Within derived from the RPA on the spins' coupling (on r2SCAN+U's orbitals), NFO in Imma is found to have a lead of the best antiparallel order over parallel spins by the RPA of 188 meV per magnetic atom.

Be4As2Te in P42/nmc was studied in HSE06, where its calculated band gap equals 1.23 eV.

Within HSE06, AcAgS2 in R-3m is found to have a calculated band gap of 3.84 eV.

La8MgNi6 in R-3 (no spin) was studied in r2SCAN, where its energy of formation equals -0.23 eV per atom.

Within r2SCAN, YFeSi2 in Cmcm is found to have a net moment of 0.00 μB per atom.

Within r2SCAN, Ge2IrO6 in P-3m1 is found to have an energy of formation of -1.26 eV per atom.

Within r2SCAN, Nb2Cr4C3 in P4/mmm (no spin) is found to have a density of 7.25 g/cm³, a cohesive energy of 5.55 eV/atom and a states at Fermi level of 0.709 per eV per atom.

PbY2ZrO6 in R3 was studied in AFQMC on cohesion (with the RPA's size correction), where its cohesive energy by AFQMC equals 6.74 eV per atom and its share of the cohesive energy that comes from correlation equals 34 %.